DFT results

| crystal | symmetry | case | theory | remark | result |
|---|---|---|---|---|---|
| Gd₃RbNa₂S₆ | C2/m, monoclinic | - | v2-sregTM | - | computed electronic band gap 2.09 eV |
| Sr₂MnO₂Cl₂ | I4/mmm, tetragonal | +1.6% uniaxial strain along [001] | DFT-HSE06 | - | computed electronic band gap 1.30 eV |
| La4Ga3Si5 | Cm | on the lattice of Sc4Ga3Si5 | DFT-PBEsol | - | density of states N(E) averaged over approximately E_F ± 0.4 eV 0.596 states/eV per atom |
| SeOF₂ | P2₁/m, monoclinic | - | rVV10 | without LO-TO splitting | highest optical phonon frequency at Γ 963 cm⁻¹ |
| CuAsS | P-3m1 | on the lattice of CuAsSe | DFT-r2SCAN | - | frequency of the lowest Γ-point optical mode (negative values denote imaginary frequencies) 58.87 cm⁻¹ |
| LaAuMn₂ | R3m, rhombohedral | - | PBEsol+SOC | not the ground state | density of states N(E) averaged over approximately E_F ± 0.2 eV 0.945 states/eV per atom; maximum site-projected spin moment 3.737 μ_B; largest orbital moment magnitude on any atom 0.044 μ_B |
| palmierite-type Ba₃V₂O₈ | - | -0.5% biaxial strain in the (0001) plane | r2SCAN+SOC | - | strain energy E_s 0.321 meV/atom; average in-plane normal stress (+ tensile, − compressive) -0.654 GPa |
| Sc₂S | P4/nmm, tetragonal | - | DFT-HSE06 | doubtful: it includes the strain energy of another functional's geometry | formation enthalpy -1.38 eV per atom |
| In₃Ga₃NPSb₄ | Pmm2, orthorhombic | - | DFT-HSE06 | doubtful: the cell and its end members may not have kept one structure | alloy formation enthalpy from the Pmm2 parent compounds In₆NPSb₄ and Ga₆NPSb₄ 37.29 meV/atom |
| LaFeMoC2 | I-4m2 | - | DFT-HSE06 | - | computed electronic band gap 0.00 eV |
| MgZn3Se2Te2 | Pm | on the lattice of CdZn3Se2Te2 | DFT-r2SCAN | - | frequency of the lowest Γ-point optical mode (negative values denote imaginary frequencies) 46.69 cm⁻¹ |
| NbInO2 | R-3m | - | DFT-PBEsol | - | density of states N(E) averaged over approximately E_F ± 0.2 eV 0.459 states/eV per atom; avg. Fermi velocity v_F 4.984 10⁵ m/s |
| YZr₂N₃ | I4/mmm, tetragonal | +0.5% biaxial strain in the (001) plane | DFT-HSE06 | without LO-TO splitting | highest optical phonon frequency at Γ 522 cm⁻¹ |
| B19 TiPd | - | - | PBEsol+DMFT | - | maximum long-time d-shell magnetic moment in the paramagnetic phase 0.309 μ_B; largest instantaneous d-shell magnetic moment 1.676 μ_B; m*/m_band 1.276 |
| Mn₆InGaC₂ | Fm3̄m, cubic | - | DFT (LDA) | - | density of states N(E) averaged over approximately E_F ± 0.2 eV 1.163 states/eV per atom; spin polarization P close to the Fermi level -51.75 %; maximum site-projected spin moment 2.193 μ_B |
| CdAlBiS | R3m | on the lattice of CdAlSbS | DFT-HSE06 | - | computed electronic band gap 0.30 eV |
| RbAgH₂Cl₄ | I222, orthorhombic | - | mTASK | - | computed electronic band gap 5.56 eV |
| HfZr₂Pt₃Zn₃ | Amm2, orthorhombic | - | BLYP | - | density of states N(E) averaged over approximately E_F ± 0.4 eV 0.636 states/eV per atom |
| Co₂HfSi₂ | I4/mmm, tetragonal | +1.5% biaxial strain in the (100) plane | DFT-HSE06 | - | frequency of the lowest Γ-point optical mode (negative values denote imaginary frequencies) 135.1 cm⁻¹ |
| ScZrRh2 | P4/mmm | - | OFR2 | doubtful | avg. Fermi velocity v_F 3.708 10⁵ m/s |
| Ru₂NiAl₃ | P3̄m1, trigonal | +3% biaxial strain in the (0001) plane | DFT-r2SCAN | - | density of states N(E) averaged over approximately E_F ± 0.2 eV 0.228 states/eV per atom; strain energy E_s 29.57 meV/atom; average in-plane normal stress (+ tensile, − compressive) 11.83 GPa |
| LaBiAl₂O₆ | Imm2, orthorhombic | - | RS-DDH+SOC | - | computed minimum direct band gap 4.889 eV |
| Y₄O | Pm3̄m, cubic | on the lattice of La4O | DFT-r2SCAN | - | direction-averaged Drude plasma frequency 3.312 eV; (ρλ)_avg over directions 12.46 10⁻¹⁶ Ω m² |
| RbKTe | P4/nmm, tetragonal | - | PBEsol+D3(BJ)+SOC | - | electron effective mass 0.24 m_e |